{"formula": "ZrTaNb4N6", "sg": "P3m1", "case": "neutral Nb vacancy (site 2 of 4), 48-atom cell", "xc": "HSE12s", "D(E) averaged from about 0.4 eV below to about 0.4 eV above E_F [states/eV per atom]": 0.230}
{"formula": "PtPd3Ga4", "sg": "R3", "case": "neutral Pd vacancy, 32-atom cell", "xc": "r2SCAN", "D(E) averaged from about 0.4 eV below to about 0.4 eV above E_F [states/eV per atom]": 0.268}
{"formula": "PtRh3Ni2Al6", "sg": "#107", "xc": "PBEsol", "D(E) averaged from about 0.4 eV below to about 0.4 eV above E_F [states/eV per atom]": 0.390, "G_H [GPa]": 84.89, "polycrystalline Young's modulus (Hill) [GPa]": 222.6, "highest Γ-point phonon frequency of the simulation cell [cm-1]": 375.0, "E_mix (ref. Rh2NiAl3 and Pt2NiAl3, both P4/mmm) [meV per atom]": -2.429, "Poisson's ratio (Hill)": 0.311}
{"formula": "Al3GaSe3S2", "sg": "#8", "xc": "PBEsol", "D(E) averaged from about 0.4 eV below to about 0.4 eV above E_F [states/eV per atom]": 0.211}